compound; symmetry; theory; N(E) within ~0.2 eV of EF [states/eV per atom]; mean magnitude of the group velocity on the Fermi surface [10⁵ m/s]; c11 [GPa]; c12 [GPa]; c44 [GPa]; free-carrier plasma energy averaged over all directions [eV]
SnNiSb; No. 216; PBEsol; 0.625; 6.632; 152.1; 65.34; -6.49; 6.263